Simulation summary

At the SevenNet-l3i5 (machine-learned potential) level, Ni3Co3Al2 in No. 187 shows a volume of 11.4 Å³ per atom.
At the DFT-PBEsol level, ordered Cs0.5K0.5Br in No. 164 (+1.5% isotropic strain within the (0001) plane) shows a static dielectric constant of 6.0.